First-principles data

GeSi<sub>2</sub>Sn in Pmm2, #25, substitutional vanadium on the Si site (next to 2 Si and 2 Sn), under -2.4% of biaxial strain in the (001) plane ({001} on the underlying tetragonal axes), 1 in 16 by GGA-PBE (remark: doubtful: the moment doesn't fit the electron count, so bands are partly filled on this k-mesh) -> net spin magnetization integrated over the cell 2.38 μB, maximum site-projected spin moment 2.023 μB
AlGaIn₂N₄ in No. 82, Ti atom occupying an In lattice site (site 2 of 2), substitution level 1/8 by WC (remark: doubtful) -> net spin magnetization integrated over the cell 0.185 μB, maximum site-projected spin moment 0.175 μB
kyanite (Al<sub>2</sub>O<sub>5</sub>Si) in P-1, #2, Ge<sub>Al</sub> center (site 3 of 4), 1 in 8 by TPSS (remark: doubtful) -> net spin magnetization integrated over the cell 0.500 μB, maximum site-projected spin moment 0.191 μB
Co<sub>2</sub>SnV in Fm-3m, #225, Ta<sub>V</sub> center, 1 in 8 by GGA-PBE -> net spin magnetization integrated over the cell 23.92 μB, maximum site-projected spin moment 1.130 μB